Relaxed structures from a DFT study of an ordered monolayer of the amine C8H19N (R-NH2 → RNH2*, R = octyl) on bare rutile SnO2(110)

They can include metastable forms, forms that only their symmetry keeps from distorting, and reference structures, such as a clean host or a free molecule. Many lattices were held, and may come from another functional. Learned potentials proposed many of the starting structures, and made any amorphous part.

A slab (16 C, 38 H, 2 N, 32 O and 16 Sn atoms), relaxed in rev-vdW-DF2 with the first 24 atoms held:
104
Lattice="5.2423 3.6658 0 -3.8451 5.4987 0 0 0 42" pbc="T T F"
O 0.697 4.582 1
O 3.318 6.415 1
Sn -0.614 3.666 2.164
Sn 2.007 5.498 2.164
O 0.594 1.937 2.285
O 3.216 3.77 2.285
O -1.823 5.394 2.286
O 0.799 7.226 2.286
Sn 2.619 1.833 2.57
Sn 5.24 3.666 2.57
O 0.697 4.582 3.616
O 3.318 6.415 3.616
O 2.619 1.833 4.556
O 5.24 3.666 4.556
Sn 0.696 4.582 5.634
Sn 3.317 6.415 5.634
O 0.139 2.589 5.745
O 2.76 4.421 5.745
O -1.367 4.743 5.744
O 1.254 6.576 5.744
Sn 1.308 0.917 5.898
Sn 3.93 2.749 5.898
O 2.619 1.833 7.166
O 5.24 3.666 7.166
O 0.674 4.613 7.754
O 3.3 6.441 7.754
O 0.558 2.004 9.132
Sn -0.61 3.687 9.059
O 3.167 3.827 9.133
Sn 1.986 5.501 9.056
O -1.798 5.355 9.224
O 0.828 7.19 9.233
Sn 2.607 1.849 9.285
Sn 5.223 3.692 9.269
O 3.35 6.366 10.36
O 0.713 4.56 10.468
O -0.084 0.132 11.314
O 2.555 1.926 11.34
Sn 3.311 6.42 12.34
O -1.415 4.72 12.48
O 1.295 6.605 12.535
Sn 0.652 4.63 12.574
Sn 3.927 2.792 12.723
Sn 1.283 0.945 12.759
O 0.059 2.652 12.798
O 2.722 4.512 12.782
O -3.824 5.471 13.998
O -1.169 7.281 13.987
N 0.43 4.991 14.783
H 0.127 5.986 14.759
H -1.507 4.158 14.96
H 1.371 4.888 15.247
H 3.801 4.29 15.299
H 2.651 3.168 15.41
C -0.589 4.237 15.566
H -0.195 3.221 15.741
N 3.001 4.014 15.892
H -1.401 5.916 16.647
C -0.937 4.938 16.882
H 0.401 8.233 17.085
H -0.085 1.381 17.223
C 3.558 3.603 17.19
H 1.023 5.757 17.312
H -1.719 4.337 17.386
H 2.731 3.27 17.845
C 0.263 5.124 17.809
C 4.307 4.742 17.867
H 3.633 5.617 17.94
H 0.75 4.144 17.964
H -0.603 6.692 19.038
H -3.544 5.368 19.178
C -0.06 5.738 19.172
C -0.421 0.705 19.257
H 1.096 2.243 19.411
H 1.876 6.66 19.411
H -0.742 5.069 19.734
H 3.977 3.989 19.864
C 0.23 1.874 19.995
H -0.489 2.715 20.042
C 1.214 5.979 19.985
H 1.769 5.025 20.075
H 0.433 7.513 21.301
C 0.684 1.52 21.409
H -2.407 6.209 21.363
C 0.994 6.562 21.379
H -2.3 3.816 21.519
H 2.119 3.127 21.622
H -0.176 1.104 21.97
H 0.357 5.877 21.973
C 2.309 6.804 22.124
C 1.258 2.706 22.18
H 0.5 3.513 22.225
H 2.864 5.85 22.191
C 2.12 7.39 23.521
H 1.61 8.365 23.478
C 1.704 2.353 23.599
H -1.383 7.048 23.551
H 3.14 3.981 23.836
H -2.158 3.872 24.033
H 0.845 1.932 24.154
H 1.508 6.722 24.151
C 2.268 3.553 24.359
H 1.512 4.35 24.45
H 2.589 3.279 25.375

A slab (16 C, 38 H, 2 N, 32 O and 16 Sn atoms), relaxed in rev-vdW-DF2 with the first 24 atoms held:
104
Lattice="5.2423 3.6658 0 -3.8451 5.4987 0 0 0 42" pbc="T T F"
O 0.697 4.582 1
O 3.318 6.415 1
Sn -0.614 3.666 2.164
Sn 2.007 5.498 2.164
O 0.594 1.937 2.285
O 3.216 3.77 2.285
O -1.823 5.394 2.286
O 0.799 7.226 2.286
Sn 2.619 1.833 2.57
Sn 5.24 3.666 2.57
O 0.697 4.582 3.616
O 3.318 6.415 3.616
O 2.619 1.833 4.556
O 5.24 3.666 4.556
Sn 0.696 4.582 5.634
Sn 3.317 6.415 5.634
O 0.139 2.589 5.745
O 2.76 4.421 5.745
O -1.367 4.743 5.744
O 1.254 6.576 5.744
Sn 1.308 0.917 5.898
Sn 3.93 2.749 5.898
O 2.619 1.833 7.166
O 5.24 3.666 7.166
O -1.91 2.733 7.755
O 0.711 4.56 7.756
Sn -0.594 3.662 9.063
Sn 2.005 5.483 9.055
O 0.835 7.163 9.144
O 0.566 1.976 9.209
O 3.19 3.814 9.211
O -1.772 5.338 9.155
Sn -1.217 7.321 9.28
Sn 1.41 9.145 9.272
O 3.292 6.447 10.372
O 0.702 4.589 10.463
O -1.185 7.284 11.331
O 1.455 9.075 11.316
Sn -1.932 2.774 12.364
O 0.087 2.565 12.522
Sn 0.741 4.525 12.555
O 2.812 4.481 12.628
O -1.326 4.684 12.737
Sn -2.527 6.395 12.736
O 1.302 6.517 12.731
Sn 0.104 8.23 12.742
O 2.53 1.959 13.981
O -3.811 5.451 13.988
N 0.747 4.3 14.796
H -0.715 1.189 14.969
H -0.026 3.621 15.01
H 1.619 3.776 14.98
H -0.263 6.101 15.173
H 1.472 6.187 15.426
N -0.94 1.949 15.65
C 0.59 5.547 15.597
H 3.33 5.491 15.944
H 0.96 2.066 16.524
H -3.315 5.174 16.674
C -0.062 1.757 16.816
C 0.358 5.315 17.09
H -0.526 4.66 17.216
H 1.936 3.843 17.336
C 0.032 0.342 17.403
H 0.079 6.292 17.528
H -0.388 2.451 17.613
H 4.259 3.598 17.562
C 1.549 4.74 17.857
H 2.372 5.48 17.857
H -2.057 6.33 18.568
C -3.057 5.882 18.732
H -2.263 3.864 18.835
H 0.346 3.696 19.322
C 1.228 4.364 19.304
H 0.26 1.079 19.415
H 2.701 2.791 19.429
C -2.889 4.544 19.447
H 1.368 7.715 19.547
H 0.934 5.273 19.864
C 2.391 3.677 20.017
H 3.267 4.354 20.031
H -1.284 5.223 20.727
C -2.262 4.717 20.831
H -1.392 2.748 21.048
H 1.188 2.561 21.427
C 2.065 3.238 21.444
H -2.894 5.406 21.424
H -0.304 7.164 21.527
C -2.071 3.419 21.611
H 2.203 6.55 21.683
H 1.76 4.119 22.042
C 3.232 2.536 22.138
H 4.102 3.218 22.157
H -0.564 4.207 22.945
C -1.51 3.639 23.017
H -0.57 1.683 23.231
C 2.906 2.077 23.558
H -2.208 4.281 23.587
H -1.786 6.87 23.561
C -1.273 2.335 23.777
H 3.029 5.441 23.906
H -0.081 7.07 24.029
H 2.629 2.932 24.196
H -0.85 2.516 24.777

A slab (16 C, 38 H, 2 N, 32 O and 16 Sn atoms), relaxed in rev-vdW-DF2 with the first 24 atoms held:
104
Lattice="-6.4663 3.6658 0 -5.2423 -3.6658 0 0 0 42" pbc="T T F"
O -7.167 -0.917 1
O -4.546 0.916 1
Sn -5.856 0 2.164
Sn -3.235 1.833 2.164
O -4.648 -1.729 2.285
O -9.686 -0.105 2.286
O -2.027 0.104 2.285
O -7.065 1.728 2.286
Sn -2.623 -1.833 2.57
Sn -0.002 0 2.57
O -7.167 -0.917 3.616
O -4.546 0.916 3.616
O -2.624 -1.833 4.556
O -0.003 0 4.556
Sn -7.167 -0.917 5.634
Sn -4.546 0.916 5.634
O -5.103 -1.077 5.745
O -9.231 -0.756 5.744
O -2.482 0.756 5.745
O -6.61 1.077 5.744
Sn -3.934 -2.749 5.898
Sn -1.313 -0.916 5.898
O -2.623 -1.833 7.166
O -0.002 0 7.166
O -7.186 -0.894 7.753
O -4.561 0.943 7.751
Sn -5.876 0.001 9.047
Sn -8.474 -1.811 9.059
O -4.691 -1.67 9.142
O -2.068 0.169 9.14
O -9.657 -0.142 9.222
O -7.038 1.687 9.219
Sn -5.257 -3.649 9.279
Sn -2.635 -1.812 9.283
O -4.526 0.874 10.352
O -7.147 -0.931 10.465
O -5.319 -3.569 11.328
O -2.675 -1.733 11.337
Sn -4.564 0.932 12.329
O -9.273 -0.771 12.446
Sn -7.201 -0.881 12.567
O -6.569 1.104 12.593
Sn -3.952 -2.718 12.733
O -5.128 -0.983 12.76
Sn -1.322 -0.871 12.767
O -2.576 0.806 12.765
O -5.243 -3.627 14.009
O -9.017 1.74 14.003
H -4.212 2.277 14.747
N -7.509 -0.612 14.785
H -7.839 0.379 14.788
H -6.588 -0.697 15.277
C -8.576 -1.445 15.411
H -2.984 1.176 15.441
H -3.847 -1.178 15.458
H -5.034 -2.244 15.719
N -4.711 -1.306 16.007
H -5.936 2.874 16.523
C -9.033 -0.966 16.791
H -8.971 0.138 16.828
H -5.379 1.219 16.76
C -5.228 2.258 17.109
C -4.432 -1.283 17.452
H -8.354 -1.349 17.569
H -3.979 -0.306 17.709
H -6.216 -2.4 17.834
H -3.704 -2.056 17.772
H -6.417 -0.646 17.869
C -5.748 -1.46 18.194
H -1.171 -0.807 18.506
H -7.326 1.124 18.536
C -5.535 2.344 18.606
H -10.484 -0.324 18.984
C -6.996 2.085 18.973
H -4.891 1.623 19.147
C -5.707 -1.482 19.721
H -7.77 -0.875 19.909
H -2.288 1.045 19.885
H -5.041 -2.288 20.079
H -5.277 -0.535 20.102
C -7.112 -1.679 20.291
H -2.851 -1.027 20.399
H -9.057 0.896 20.39
C -7.239 2.058 20.484
H -6.62 1.262 20.941
C -8.706 1.838 20.854
H -6.886 3.006 20.933
C -7.209 -1.71 21.814
H -9.296 -1.142 21.864
H -3.782 0.779 21.878
H -6.555 -2.508 22.217
H -6.821 -0.761 22.232
C -3.404 1.735 22.292
C -8.958 1.789 22.36
H -3.559 -2.035 22.589
H -2.18 -0.938 22.846
H -8.389 0.972 22.832
C -3.568 1.722 23.811
H -5.674 2.293 23.826
H -5.398 0.536 23.869
H -8.437 -0.99 24.228
H -2.929 0.931 24.244
C -5.021 1.505 24.237
H -5.132 1.512 25.332

A slab (16 C, 38 H, 2 N, 32 O and 16 Sn atoms), relaxed in rev-vdW-DF2 with the first 24 atoms held:
104
Lattice="5.2423 3.6658 0 -3.8451 5.4987 0 0 0 42" pbc="T T F"
O 0.697 4.582 1
O 3.318 6.415 1
Sn -0.614 3.666 2.164
Sn 2.007 5.498 2.164
O 0.594 1.937 2.285
O 3.216 3.77 2.285
O -1.823 5.394 2.286
O 0.799 7.226 2.286
Sn 2.619 1.833 2.57
Sn 5.24 3.666 2.57
O 0.697 4.582 3.616
O 3.318 6.415 3.616
O 2.619 1.833 4.556
O 5.24 3.666 4.556
Sn 0.696 4.582 5.634
Sn 3.317 6.415 5.634
O 0.139 2.589 5.745
O 2.76 4.421 5.745
O -1.367 4.743 5.744
O 1.254 6.576 5.744
Sn 1.308 0.917 5.898
Sn 3.93 2.749 5.898
O 2.619 1.833 7.166
O 5.24 3.666 7.166
O -1.901 2.718 7.761
O 0.717 4.55 7.763
Sn -0.601 3.651 9.077
O -1.776 5.33 9.128
Sn 2.017 5.482 9.071
O 0.843 7.161 9.124
O 0.572 1.971 9.23
O 3.192 3.804 9.227
Sn -1.208 7.308 9.263
Sn 1.412 9.14 9.265
O 0.683 4.609 10.442
O 3.288 6.452 10.424
O -1.139 7.213 11.308
O 1.473 9.043 11.307
O 0.132 2.556 12.47
Sn -1.904 2.731 12.464
O 2.798 4.419 12.501
Sn 0.745 4.518 12.499
Sn -2.507 6.376 12.699
Sn 0.114 8.193 12.703
O -1.312 4.669 12.751
O 1.313 6.487 12.792
O 2.518 1.97 13.957
O 1.421 9.129 13.959
H 4.301 4.815 14.507
H -0.258 3.71 14.802
N 0.594 4.291 14.797
H 2.736 5.164 14.891
N 3.675 5.565 14.924
H 1.362 3.665 15.094
H -0.368 6.131 15.083
C 0.354 5.505 15.635
H 1.282 6.097 15.682
H 4.994 3.663 16.33
C -1.156 1.949 16.35
H -0.192 2.475 16.423
H 3.327 3.655 16.922
H 3.354 6.205 16.93
C 4.278 4.22 16.961
H -1.111 4.647 16.98
C -0.179 5.238 17.044
H 1.21 3.643 17.541
H -0.478 6.22 17.458
C 0.81 4.57 17.997
H 1.683 5.237 18.136
H 0.497 1.199 18.412
C 4.784 4.304 18.4
H 1.893 7.857 18.498
H 4.075 4.897 19.012
H 0.211 7.871 19.056
C 1.155 8.448 19.077
H -0.638 3.544 19.237
C 0.231 4.219 19.366
H 1.684 2.669 19.765
H -0.162 5.135 19.849
C 1.265 3.558 20.279
H 2.116 4.251 20.424
H -2.663 5.499 20.537
C 1.627 8.598 20.523
H 2.572 6.661 20.751
H 4.74 3.723 21.073
H 0.87 6.703 21.24
C 1.815 7.281 21.272
H -0.124 2.438 21.503
C 0.723 3.137 21.642
H 2.172 1.579 22.019
H 0.306 4.022 22.161
C 1.782 2.479 22.53
H 2.642 3.166 22.636
C 2.233 7.477 22.73
H -2.065 4.387 22.763
H 3.162 5.524 23.006
H 1.476 8.103 23.239
H 1.458 5.596 23.514
C 2.404 6.163 23.489
H 0.409 1.397 23.837
C 1.254 2.101 23.914
H 2.032 1.624 24.53
H 0.896 2.991 24.457
H 2.723 6.329 24.529

A slab (32 O and 16 Sn atoms), relaxed in rev-vdW-DF2 with the first 24 atoms held:
48
Lattice="5.2423 3.6658 0 -3.8451 5.4987 0 0 0 42" pbc="T T F"
O 0.697 4.582 1
O 3.318 6.415 1
Sn -0.614 3.666 2.164
Sn 2.007 5.498 2.164
O 0.594 1.937 2.285
O 3.216 3.77 2.285
O -1.823 5.394 2.286
O 0.799 7.226 2.286
Sn 2.619 1.833 2.57
Sn 5.24 3.666 2.57
O 0.697 4.582 3.616
O 3.318 6.415 3.616
O 2.619 1.833 4.556
O 5.24 3.666 4.556
Sn 0.696 4.582 5.634
Sn 3.317 6.415 5.634
O 0.139 2.589 5.745
O 2.76 4.421 5.745
O -1.367 4.743 5.744
O 1.254 6.576 5.744
Sn 1.308 0.917 5.898
Sn 3.93 2.749 5.898
O 2.619 1.833 7.166
O 5.24 3.666 7.166
O 0.683 4.601 7.743
O 3.304 6.434 7.743
Sn -0.622 3.676 9.026
Sn 2 5.509 9.027
O 0.55 2.002 9.151
O 3.171 3.835 9.152
O -1.791 5.349 9.209
O 0.831 7.182 9.21
Sn 2.609 1.848 9.295
Sn 5.23 3.68 9.297
O 0.704 4.571 10.39
O 3.326 6.404 10.391
O 2.581 1.886 11.343
O 5.202 3.722 11.344
Sn 0.681 4.603 12.395
Sn 3.304 6.434 12.397
O -1.352 4.718 12.655
O 1.271 6.553 12.654
Sn 1.29 0.941 12.818
O 0.082 2.67 12.752
Sn 3.911 2.774 12.817
O 2.702 4.503 12.753
O 2.618 1.834 14.012
O 5.238 3.667 14.012

A slab (16 C, 38 H, 2 N, 48 O and 24 Sn atoms), relaxed in rev-vdW-DF2 with the first 36 atoms held:
128
Lattice="-9.0874 1.8329 0 1.2239 -7.3316 0 0 0 42" pbc="T T F"
O -0.701 -4.583 1
O -7.167 -0.917 1
O -4.546 0.916 1
Sn -2.011 -5.499 2.164
Sn 0.61 -3.666 2.164
Sn -5.856 0 2.164
O -5.841 -5.604 2.286
O -3.22 -3.771 2.286
O -7.269 -3.562 2.285
O -0.599 -1.938 2.286
O -4.648 -1.729 2.285
O -2.027 0.104 2.285
Sn -5.245 -3.666 2.57
Sn -2.623 -1.833 2.57
Sn -0.002 0 2.57
O -0.701 -4.583 3.616
O -7.167 -0.917 3.616
O -4.546 0.916 3.616
O -5.245 -3.666 4.556
O -2.624 -1.833 4.556
O -0.003 0 4.556
Sn -0.701 -4.582 5.634
Sn -7.167 -0.917 5.634
Sn -4.546 0.916 5.634
O -1.258 -6.576 5.745
O -2.765 -4.422 5.744
O -7.725 -2.91 5.745
O -0.144 -2.589 5.744
O -5.103 -1.077 5.745
O -6.61 1.077 5.744
Sn -6.555 -4.582 5.898
Sn -3.934 -2.749 5.898
Sn -1.313 -0.916 5.898
O -5.245 -3.666 7.166
O -2.623 -1.833 7.166
O -0.002 0 7.166
O -7.193 -0.883 7.732
O -3.32 -6.363 7.763
O -0.751 -4.565 7.765
Sn 0.579 -3.663 9.022
Sn -5.852 0.027 9.014
Sn -2.022 -5.481 9.13
O -7.318 -3.497 9.109
O -4.691 -1.662 9.121
O -2.075 0.171 9.139
O -5.817 -5.639 9.225
O -0.575 -1.973 9.228
Sn 1.203 -7.305 9.279
O -3.199 -3.802 9.252
Sn -5.266 -3.641 9.274
Sn -2.64 -1.807 9.282
O -7.132 -0.965 10.317
O -4.548 0.871 10.449
O -0.657 -4.602 10.461
O 1.131 -7.192 11.324
O -5.346 -3.547 11.324
O -2.707 -1.698 11.333
Sn -7.185 -0.899 12.287
Sn -3.373 -6.364 12.513
Sn -0.716 -4.531 12.54
O -2.772 -4.399 12.466
O -0.112 -2.544 12.481
O -6.671 1.055 12.474
Sn -3.964 -2.714 12.716
Sn -1.332 -0.861 12.747
O -1.333 -6.494 12.821
Sn -6.588 -4.548 12.755
O -7.744 -2.795 12.784
O -5.2 -1.014 12.793
O -5.17 -3.75 13.993
O -2.577 -1.912 13.988
O -9.078 1.823 14.006
H -1.703 -3.319 14.631
N -3.817 -6.123 14.739
H -4.002 -5.1 14.828
N -0.972 -4.076 14.754
H -5.981 0.799 14.822
H -8.522 -0.849 15.086
H -1.396 -4.891 15.209
H -3.177 0.348 15.246
H -7.324 -3.047 15.267
H -5.086 -1.321 15.43
C 0.101 -3.522 15.632
C -4.133 0.583 15.741
H -0.034 -6.361 16.1
C -7.954 -2.707 16.104
C -4.731 -0.71 16.28
H -2.864 -1.74 16.398
H -0.399 -3.071 16.51
H -2.72 -6.039 16.566
H -6.817 -5.182 16.628
C 0.539 -5.753 16.821
H -4.712 -3.414 16.77
H -7.281 -2.171 16.799
H -5.612 -0.47 16.909
C -3.712 -1.524 17.073
C -7.484 -4.829 17.439
H -0.849 -1.102 17.462
H -0.159 -5.415 17.615
H -2.417 -3.915 17.648
C -4.284 -2.833 17.61
H -3.315 -0.922 17.912
H -7.568 0.024 17.998
H -6.857 -4.248 18.139
H -4.289 -5.554 18.21
C -0.219 -0.532 18.17
H -5.126 -2.616 18.297
C -3.238 -3.662 18.351
H -0.396 -3.245 18.765
C -8.263 0.369 18.79
H -1.921 -6.05 18.91
C -3.777 -4.945 18.981
H -0.903 -0.175 18.967
H -2.772 -3.041 19.139
H -7.121 -2.139 19.348
C 0.216 -2.68 19.49
H -7.643 0.935 19.51
H -4.981 -0.357 19.569
C -2.692 -5.785 19.658
H -4.558 -4.686 19.721
C -7.833 -1.78 20.11
H -0.486 -2.333 20.271
C -4.457 0.273 20.307
H -2.175 -5.168 20.416
H -8.306 -2.666 20.564
H -3.651 -0.332 20.752
H -7.251 -1.27 20.894
H -5.177 0.512 21.107

A slab (16 C, 38 H, 2 N, 48 O and 24 Sn atoms), relaxed in rev-vdW-DF2 with the first 36 atoms held:
128
Lattice="-9.0874 1.8329 0 1.2239 -7.3316 0 0 0 42" pbc="T T F"
O -0.701 -4.583 1
O -7.167 -0.917 1
O -4.546 0.916 1
Sn -2.011 -5.499 2.164
Sn 0.61 -3.666 2.164
Sn -5.856 0 2.164
O -5.841 -5.604 2.286
O -3.22 -3.771 2.286
O -7.269 -3.562 2.285
O -0.599 -1.938 2.286
O -4.648 -1.729 2.285
O -2.027 0.104 2.285
Sn -5.245 -3.666 2.57
Sn -2.623 -1.833 2.57
Sn -0.002 0 2.57
O -0.701 -4.583 3.616
O -7.167 -0.917 3.616
O -4.546 0.916 3.616
O -5.245 -3.666 4.556
O -2.624 -1.833 4.556
O -0.003 0 4.556
Sn -0.701 -4.582 5.634
Sn -7.167 -0.917 5.634
Sn -4.546 0.916 5.634
O -1.258 -6.576 5.745
O -2.765 -4.422 5.744
O -7.725 -2.91 5.745
O -0.144 -2.589 5.744
O -5.103 -1.077 5.745
O -6.61 1.077 5.744
Sn -6.555 -4.582 5.898
Sn -3.934 -2.749 5.898
Sn -1.313 -0.916 5.898
O -5.245 -3.666 7.166
O -2.623 -1.833 7.166
O -0.002 0 7.166
O -0.724 -4.545 7.735
O -3.374 -6.398 7.765
O -7.168 -0.863 7.766
Sn -2.04 -5.492 9.019
Sn -8.471 -1.804 9.024
O -7.312 -3.494 9.122
O -4.697 -1.662 9.137
Sn -5.871 0.017 9.132
O -2.076 0.171 9.108
O -3.197 -3.804 9.228
O -0.575 -1.972 9.229
Sn 1.199 -7.305 9.273
O -5.822 -5.634 9.254
Sn -5.262 -3.639 9.281
Sn -2.643 -1.805 9.273
O -0.665 -4.629 10.322
O -7.167 -0.962 10.463
O -4.504 0.899 10.452
O 1.114 -7.21 11.325
O -5.336 -3.528 11.334
O -2.719 -1.691 11.318
Sn -0.718 -4.549 12.294
O -2.736 -4.363 12.448
Sn -3.338 -6.349 12.519
O -0.193 -2.604 12.502
Sn -7.208 -0.872 12.541
O -6.623 1.1 12.465
Sn -6.595 -4.553 12.716
Sn -3.962 -2.692 12.744
Sn -1.363 -0.882 12.743
O -1.281 -6.45 12.777
O -7.816 -2.848 12.795
O -5.166 -0.983 12.827
O -5.2 -3.76 13.981
O -2.621 -1.842 14
O -9.047 1.749 13.993
H -4.358 -5.162 14.62
N -3.576 -5.87 14.723
H -8.261 0.321 14.663
N -7.571 -0.475 14.767
H -2.069 -4.426 15.021
H 0.467 -4.108 15.101
H -6.736 -0.046 15.176
H -5.118 0.607 15.191
H -0.84 -6.596 15.255
H -6.103 -2.536 15.514
C -2.525 -5.26 15.582
C -8.02 -1.557 15.683
H -3.91 -0.765 16.001
C -1.502 -6.273 16.075
H -7.758 -4.21 16.27
C -6.828 -2.277 16.309
H -3.036 -4.798 16.445
H 0.411 -2.957 16.459
H -1.623 -1.439 16.517
C -3.341 -0.171 16.742
H -0.865 -5.751 16.808
H -5.379 -4.62 16.863
C -7.255 -3.564 17.013
H -6.322 -1.594 17.021
H -3.524 -2.858 17.335
C -2.283 -1.097 17.338
H -4.042 0.145 17.541
H -8.398 1.084 17.544
C -6.12 -4.366 17.648
H -8.003 -3.33 17.798
H -1.169 -3.599 17.88
H -1.654 -0.529 18.047
C -2.891 -2.301 18.051
H -6.041 0.524 18.238
C -6.643 -5.645 18.306
H -5.585 -3.753 18.396
H -3.086 -5.006 18.693
C -1.853 -3.234 18.671
H -3.57 -1.943 18.849
H -7.921 -1.025 18.882
C -6.804 0.823 18.983
H -7.41 -5.37 19.057
H -0.729 -5.754 19.25
C -2.46 -4.433 19.399
H -1.223 -2.659 19.375
H -5.577 -1.649 19.575
C -7.38 -0.431 19.641
H -5.044 -5.911 19.744
C -1.414 -5.358 20.019
H -3.149 -4.069 20.185
C -6.321 -1.303 20.311
H -8.14 -0.128 20.386
H -1.88 -6.22 20.523
H -0.801 -4.824 20.764
H -6.766 -2.195 20.78
H -5.78 -0.745 21.093

A slab (16 C, 38 H, 2 N, 48 O and 24 Sn atoms), relaxed in rev-vdW-DF2 with the first 36 atoms held:
128
Lattice="7.8635 5.4987 0 -3.8451 5.4987 0 0 0 42" pbc="T T F"
O 0.697 4.582 1
O 3.318 6.415 1
O 5.939 8.248 1
Sn -0.614 3.666 2.164
Sn 2.007 5.498 2.164
Sn 4.628 7.331 2.164
O 0.594 1.937 2.285
O 3.216 3.77 2.285
O -1.823 5.394 2.286
O 5.837 5.603 2.285
O 0.799 7.226 2.286
O 3.42 9.059 2.286
Sn 2.619 1.833 2.57
Sn 5.24 3.666 2.57
Sn 7.861 5.499 2.57
O 0.697 4.582 3.616
O 3.318 6.415 3.616
O 5.939 8.248 3.616
O 2.619 1.833 4.556
O 5.24 3.666 4.556
O 7.861 5.499 4.556
Sn 0.696 4.582 5.634
Sn 3.317 6.415 5.634
Sn 5.939 8.248 5.634
O 0.139 2.589 5.745
O 2.76 4.421 5.745
O -1.367 4.743 5.744
O 5.381 6.254 5.745
O 1.254 6.576 5.744
O 3.875 8.409 5.744
Sn 1.308 0.917 5.898
Sn 3.929 2.749 5.898
Sn 6.551 4.582 5.898
O 2.619 1.833 7.166
O 5.24 3.666 7.166
O 7.861 5.499 7.166
O 5.962 8.21 7.734
O 0.749 4.564 7.763
O 3.319 6.362 7.765
Sn -0.584 3.656 9.016
Sn 4.624 7.299 9.026
O -1.769 5.328 9.105
Sn 2.022 5.481 9.129
O 3.464 8.987 9.109
O 0.57 1.968 9.23
O 5.817 5.636 9.233
O 0.846 7.159 9.151
O 3.196 3.799 9.251
Sn -1.208 7.301 9.28
Sn 1.417 9.138 9.282
Sn 4.041 10.963 9.272
O -1.959 2.802 10.319
O 0.657 4.595 10.451
O 3.316 6.455 10.462
O -3.731 5.342 11.317
O -1.148 7.189 11.332
O 1.504 9.043 11.335
Sn 5.946 8.231 12.29
O 0.101 2.532 12.461
O 2.785 4.388 12.476
Sn 0.735 4.506 12.515
O 5.44 6.269 12.459
Sn 3.37 6.363 12.541
Sn 0.127 8.188 12.716
Sn 2.755 10.055 12.747
O -1.327 4.624 12.803
Sn -2.513 6.364 12.753
O 1.317 6.472 12.824
O 3.967 8.336 12.788
O -0.029 0.052 14.009
O 2.586 1.901 13.991
O 5.203 3.721 13.986
H 4.24 5.027 14.639
N 0.804 3.99 14.745
H 0.086 3.257 14.819
H 1.695 3.452 14.821
N 3.739 5.954 14.757
H 5.461 7.129 14.992
H 2.841 5.793 15.226
H 3.272 8.536 15.219
H -1.559 5.016 15.348
H 0.755 6.026 15.324
C 4.576 6.861 15.594
C 0.551 5.038 15.773
C 3.813 8.091 16.067
C -0.901 5.006 16.235
H 4.542 8.853 16.394
H 0.512 0.809 16.537
H 4.961 6.281 16.454
H 5.113 3.681 16.615
H 1.231 4.886 16.632
H -0.972 7.122 16.595
H -1.087 4.056 16.773
H 2.175 6.963 16.969
C -1.257 6.193 17.126
C 2.827 7.824 17.206
C -2.745 6.245 17.474
C 1.936 9.036 17.487
H 2.564 9.946 17.541
H -1.347 2.054 17.9
H 1.051 2.862 17.934
H -3.041 5.294 17.958
H 3.241 4.532 18.097
H -0.66 6.157 18.059
H 3.378 7.535 18.12
C 0.755 1.904 18.409
C -0.719 1.972 18.809
H 0.582 7.938 18.771
C 1.115 8.907 18.769
H 4.467 5.512 18.915
C 3.947 4.535 18.955
H 1.371 1.824 19.326
H -0.73 4.084 19.272
H 6.853 6.517 19.292
H 4.715 8.851 19.279
H 1.399 5.521 19.556
H 1.797 8.88 19.641
C -1.03 3.134 19.754
C 5.362 8.71 20.16
H 2.665 3.444 20.305
C 3.154 4.434 20.258
C 2.102 5.532 20.406
H 2.568 6.531 20.432
H -0.399 3.043 20.657
H 5.04 7.783 20.664
H -2.689 4.049 20.85
H 3.855 4.47 21.112
H 1.513 5.411 21.328

A slab (8 C, 19 H, 1 N, 32 O and 16 Sn atoms), relaxed in rev-vdW-DF2 with the first 24 atoms held:
76
Lattice="-6.4663 3.6658 0 -5.2423 -3.6658 0 0 0 42" pbc="T T F"
O -7.167 -0.917 1
O -4.546 0.916 1
Sn -5.856 0 2.164
Sn -3.235 1.833 2.164
O -4.648 -1.729 2.285
O -9.686 -0.105 2.286
O -2.027 0.104 2.285
O -7.065 1.728 2.286
Sn -2.623 -1.833 2.57
Sn -0.002 0 2.57
O -7.167 -0.917 3.616
O -4.546 0.916 3.616
O -2.624 -1.833 4.556
O -0.003 0 4.556
Sn -7.167 -0.917 5.634
Sn -4.546 0.916 5.634
O -5.103 -1.077 5.745
O -9.231 -0.756 5.744
O -2.482 0.756 5.745
O -6.61 1.077 5.744
Sn -3.934 -2.749 5.898
Sn -1.313 -0.916 5.898
O -2.623 -1.833 7.166
O -0.002 0 7.166
O -7.15 -0.943 7.749
O -4.528 0.894 7.751
Sn -5.836 -0.005 9.044
Sn -3.237 1.812 9.049
O -9.643 -0.17 9.144
O -7.018 1.666 9.142
O -4.672 -1.688 9.223
O -2.056 0.142 9.221
Sn -9.074 1.811 9.288
Sn -6.455 3.647 9.286
O -7.187 -0.881 10.351
O -4.56 0.931 10.454
O -9.022 1.744 11.344
O -6.398 3.568 11.334
Sn -7.153 -0.934 12.329
O -2.441 0.78 12.528
Sn -4.514 0.882 12.537
O -5.141 -1.101 12.56
O -9.146 -0.809 12.752
Sn -10.378 0.887 12.764
O -6.586 0.974 12.79
Sn -7.748 2.721 12.773
O -2.696 -1.72 14.016
O -6.437 3.635 14.012
H -7.439 -1.568 14.799
H -3.64 -0.209 14.822
N -4.36 0.55 14.765
H -5.254 0.103 14.998
H -4.747 2.538 15.32
C -4.131 1.701 15.686
H -5.171 -2.055 15.79
C -7.904 -1.577 15.806
H -7.858 -0.537 16.175
H -1.826 0.143 16.303
C -7.063 -2.49 16.699
H -4.507 1.423 16.689
C -5.616 -2.012 16.801
H -9.341 1.3 16.774
H -5.602 -0.957 17.143
H -11.24 -0.235 17.402
C -4.749 -2.848 17.74
H -2.279 1.138 17.707
H -7.003 1.011 17.758
C -9.768 1.305 17.798
H -3.285 -1.303 18.127
H -8.904 -0.58 18.416
C -8.882 0.48 18.732
H -5.185 -2.838 18.758
C -7.437 0.979 18.773
H -7.384 2.003 19.178
H -6.796 0.336 19.396
H -9.308 0.496 19.752
